r2SCAN predicts that CaRu2GeP in I4mm has a wavelength of the dip in reflectivity of 740 nm and a reflectivity at the bottom of the spectral dip of 39 %.
r2SCAN predicts that orthorhombic Ta5Ru6Ge (tantalum ruthenium germanide) in Immm has a nearest-neighbour Ru–Ge distance of 2.62 Å and a nearest-neighbour Ta–Ru distance of 2.66 Å.